{"compound": "perovskite-phase CaTiO3 with Na occupying 1 of the Ca sites and Ta occupying 1 of the Ti sites in 8 formula units", "system": "single stress-free SQS, space group P1, pseudocubic axes a ≤ b ≤ c, single-domain response at 0 K and constant strain", "method": "r²SCAN+rVV10 with PBEsol's Born charges and ε∞", "remark": "this method missed its lab check; the perovskite cell's tilts and polarity may come from its cation order; the cell is polar, so this may be a frozen ferroelectric's response; its force constants are noisier than usual; r2SCAN+rVV10 overestimates undoped CaTiO3's permittivity", "P(1 MV/cm) − P(0) along the softer sense of b [μC cm⁻²]": 15.32, "stored energy density at 1 MV/cm along the b axis for the softer field polarity [J/cm³]": 4.96}